DFT results

As dangling bond (backed by one Al, one Ga and one In) with Se in place of the As near the interface of Al2O3 on As-terminated In0.5Ga0.5As(001), at a depth of 1.1 Å in In0.5Ga0.5As, measured from interface 1 between its upper As-terminated (001) face and Al2O3 by HISS (remark: one site in one model; shallow levels aren't counted) → sole stable charge state within the In0.5Ga0.5As band gap 0.00 e